DFT results

In2Ga2PSb3 (P3m1), (11-20) surface, 8.7 Å film | r2SCAN+D3(BJ)-ATM | valence band maximum below the vacuum level: 5.04 eV
monoclinic As₂Ge₂Mg₂PSb (C2, #5) | HSE06 | Voigt–Reuss–Hill shear modulus: 28.39 GPa | Young's modulus (Voigt–Reuss–Hill average): 73.39 GPa | formation energy referenced to the C2 phases of Mg₂Ge₂PAs₃ and Mg₂Ge₂PSb₃: 7.247 meV atom⁻¹ | Poisson's ratio (Hill): 0.292 | vL (polycrystal): 4.882 km/s | polycrystalline transverse sound velocity: 2.644 km/s
α-MoNiO₄ (C2/m, #12), N_O (site 3 of 5), 3.12% N | r²SCAN | lattice parameter a: 9.515 Å | cell length b: 8.743 Å | cell parameter along the c axis: 7.635 Å | average bond length at the dopant site (4 nearest neighbors): 2.044 Å | volumetric strain based on volume per atom: -0.377 %
tetragonal Pt₂ScSrZn (I-4m2, #119), neutral Oᵢ, 25-atom cell | HSE06 | DOS within ~0.4 eV of EF: 0.382 states/eV per atom
orthorhombic MnTiV₂ (Immm, #71) | PBEsol+DMFT | largest persistent d-electron local moment in the paramagnet: 0.223 μB | maximum instantaneous local moment of a d shell: 1.893 μB | mass enhancement factor: 1.278
triclinic CdGe₂O₅ (P-1, #2), (100) slab, 9.7 Å film | SOGGA | valence band maximum below the vacuum level: 6.70 eV
cubic AgPd₃ (Pm-3m, #221), (311) slab, 10.6 Å film | r²SCAN | DOS within ~0.2 eV of EF: 1.105 states/eV per atom
tetragonal InPd₅Sb (P4/mmm, #123), Co_Pd (12-fold site), 1 in 20 | r²SCAN | substitution energy: 1.28 eV
Al₃Zr₂, (110) film, about 9 Å thick ({210} on the underlying cubic axes), with Ga for the outermost Al | PBEsol | WF: 3.73 eV
tetragonal Au₃Ba₂GeZn₄ (P-4m2, #115), neutral Au_Zn (site 1 of 3), 30-atom cell, from the pure elements | r²SCAN | formation energy E_f: -0.17 eV
orthorhombic PdScY (Pnma, #62), Co_Pd, 1 in 8 | r2SCAN+rVV10 | DOS within ~0.4 eV of EF: 1.030 states/eV per atom
orthorhombic Ni₅Ru (Pmmn, #59) | r2SCAN+rVV10 | DOS within ~0.4 eV of EF: 0.955 states/eV per atom | DOS spin polarization near EF: -49.04 % | largest local magnetic moment (spin contribution): 1.605 μB
rhombohedral C₄Hf₂TiW (R3m, #160) | PET-OMat-S (machine-learned potential) | formation energy: -0.71 eV per atom
tetragonal N₃Nb₄, Zn_Nb (5-fold site), 1 in 20 | SevenNet-0 (machine-learned potential) | substitution energy: 2.61 eV
tetragonal AlCu₃Y₂Zn₄ (P-4m2, #115), Si_Al, 1 in 4 | PBEsol | DOS within ~0.4 eV of EF: 0.521 states/eV per atom
InSn3Te4 (P4/mmm), neutral Te vacancy (next to 6 Sn), 32-atom cell, from the pure elements | MACE-MPA-0 (machine-learned potential) (remark: doubtful) | formation energy E_f: 1.56 eV
tetragonal Pd₃Ti₄V (P4/mmm, #123), (110) slab, 4.1 Å film | LDA (remark: doubtful: it includes the strain energy of another functional's geometry) | surface formation energy: 2.26 J m⁻²
rhombohedral CrN₄NbTi₂ (R3m, #160), neutral Nᵢ, 32-atom cell | HSE06 (remark: doubtful) | total magnetic moment per cell: 9.735 μB
orthorhombic Rh₅Sr₂Zn₅ (Pmmm, #47), neutral Bᵢ, 24-atom cell | BEEF-vdW | DOS within ~0.4 eV of EF: 0.533 states/eV per atom
Li8Rh4AlGa3 (P-43m), Hg substituting for Ga, 1 in 6 | r²SCAN | lattice parameter a: 5.984 Å | average bond length at the dopant site (8 nearest neighbors): 2.687 Å | volumetric strain based on volume per atom: 2.072 %
trigonal CdPb₂SeTe₂ (P3m1, #156), (11-20) slab, 4.4 Å film | r²SCAN | surface formation energy: 0.16 J m⁻²
trigonal HfP₂Pd₂ (P-3m1, #164), (11-20) slab, 7.8 Å film | r2SCAN-L | DOS within ~0.2 eV of EF: 0.570 states/eV per atom
triclinic Ba₈CaSr₂ (P-1, #2), neutral V_Sr, 33-atom cell, from the pure elements | r²SCAN | formation energy E_f: 1.10 eV
CoGaB2O6 (R-3), neutral O vacancy, 40-atom cell | r²SCAN | total magnetic moment per cell: 14 μB | largest local magnetic moment (spin contribution): 2.962 μB
tetragonal Ge₂LaRu₂Sr (P4mm, #99), Hf_La, 1 in 4 | BEEF-vdW | DOS within ~0.4 eV of EF: 0.674 states/eV per atom
tetragonal Al₆CoIrNi₄ (I4mm, #107), neutral Ni_Al (next to 6 Al, 2 Co, 2 Ir and 4 Ni), 24-atom cell, from the pure elements | LDA (remark: doubtful: it includes the strain energy of another functional's geometry) | formation energy E_f: 1.57 eV
tetragonal HfO₆Pb₂Ru (I4/m, #87), (100) slab, 5.6 Å film | r²SCAN | mean nearest-neighbor separation: 2.014 Å | height difference between the highest and lowest nuclei in the film: 4.906 Å | minimum atomic pair distance r_min: 1.695 Å
Au3Sb2 (R-3m), Ga substituting for Sb, 1 in 14 | OFR2 (remark: doubtful: it includes the strain energy of another functional's geometry) | substitution energy: -0.12 eV
monoclinic AlIn₂N₄Sc (P2/m, #10), Zn_Al, 1 in 4 | PBEsol (remark: doubtful: the moment doesn't fit the electron count, so bands are partly filled on this k-mesh) | total magnetic moment per cell: 0.671 μB | largest local magnetic moment (spin contribution): 0.053 μB
CoPtCu (P4mm), (110) surface, 5.7 Å film | r2SCAN+rVV10 (remark: doubtful: it includes the strain energy of another functional's geometry) | surface formation energy: 2.39 J m⁻²
hexagonal CaHfMg₁₄ (P-6m2, #187), Sn_Mg (next to 2 Ca and 10 Mg), 1 in 28 | PET-OMAD-S (machine-learned potential) | substitution energy: -0.86 eV
rhombohedral BaIrNiZn (R3m, #160), Au_Zn, 1 in 8 | HISS | DOS within ~0.4 eV of EF: 0.357 states/eV per atom